DFT results

orthorhombic Pb₃SeTe₂ (Pmmn), (100) surface plane, 6.7 Å film by PET-OMat-S (machine-learned potential) -> surface energy 0.4 J/m2
orthorhombic ordered CsMgZn₃As₀.₅P₂.₅ (Fmm2) by r2SCAN -> mean distance from P to its 4 nearest neighbours 2.457 Å
monoclinic Ca₃Sc₂HfAs₆ (C2/m), V(Sc)⁰, 36-atom cell, from the pure elements by PET-MAD-S 1.6 (machine-learned potential) -> formation energy 5.0 eV
Tl5InS4 (C2/m), sheet, 1 layer by HSE06 -> theoretical band gap 1.1 eV
CdPbS2 (C2/m) by PET-OMat-S (machine-learned potential) (remark: doubtful: the cell and its end members may not have kept one structure) -> energy of mixing from PbS and CdS in the Fm-3m structure 22.81 meV/atom
MoAsP (P1) by LAK -> theoretical band gap 0.0 eV
SrCaAg4 (C2) by PBEsol -> theoretical band gap 0.0 eV
tetragonal AgCu₃Zn₄ (P4/mmm), Au(Cu) (site 3 of 3), 1 in 12 by HSE06 -> density of states within about 0.4 eV of the Fermi level 0.208 states/eV per atom
rhombohedral MgFeSn₂O₆ (R3), Snᵢ⁰, 40-atom cell, from the pure elements by r2SCAN+rVV10 (remark: doubtful: it includes the strain energy of another functional's geometry) -> formation energy 4.9 eV
monoclinic PdRu₆ (C2/m) by SG4 -> density of states within about 0.4 eV of the Fermi level 1.082 states/eV per atom
trigonal GeI₂ (germanium(II) iodide) (P3̄m1), freestanding sheet, 4 layers by rev-vdW-DF2 -> mean distance to the nearest neighbour 3.017 Å, height between the outermost atoms 24.32 Å, mean spacing of the layers 6.930 Å
monoclinic AgZnGaSe₃ (Cm), (010) surface plane, 10.0 Å film by r2SCAN -> electron affinity 4.0 eV
cubic Ba₂SrSeO₆ (Fm3̄m), (110) surface plane, 8.8 Å film by HSE06 -> electron affinity 2.7 eV
Li4CdP2 (R-3m), neutral Li vacancy (6-fold site), 28-atom cell, from the pure elements by PET-OMat-S+D3(BJ) (machine-learned potential) -> formation energy 2.3 eV
CaCoNi2Ga4 (R-3m), (11-20) surface, 4.0 Å film by HSE12s (remark: doubtful: it includes the strain energy of another functional's geometry) -> surface energy 1.2 J/m2
hexagonal Ru₃Ni (P6̄m2), (112̄0) surface plane, 8.0 Å film by PBEsol -> work function 4.6 eV
orthorhombic Nb₂CN (Cmc2₁), (110) surface plane, 8.2 Å film by HSE12s (remark: doubtful: it includes the strain energy of another functional's geometry) -> surface energy 2.8 J/m2
HfPdGe (P63mc), neutral Pd-on-Ge antisite, 36-atom cell, from the pure elements by r2SCAN -> formation energy 1.3 eV
trigonal ordered PtS₀.₂₅Se₁.₂₅Te₀.₅ (P3m1), P(Se) (site 1 of 5), 1 in 15 by r2SCAN+rVV10 -> density of states within about 0.4 eV of the Fermi level 0.260 states/eV per atom
Hf4TaN4 (I4/m), (001) surface, 9.1 Å film by HSE06 -> theoretical band gap 0.0 eV
orthorhombic Cd₂ZnS₂Te (Imm2), (100) surface plane, 4.1 Å film by HSE06 -> ionization energy 6.0 eV
orthorhombic BaCaPb (Pnma), (001) surface plane, 9.6 Å film by PBEsol -> ionization energy 2.4 eV
trigonal TaTi₂SnSe₈ (P3m1), V(Se)⁰ (site 2 of 8), 36-atom cell, from the pure elements by r2SCAN (remark: doubtful: it includes the strain energy of another functional's geometry) -> formation energy 1.2 eV
hexagonal VMoN₂ (P6̄m2) by r2SCAN -> density of states within about 0.2 eV of the Fermi level 0.471 states/eV per atom, mean Fermi velocity 4.344 10⁵ m/s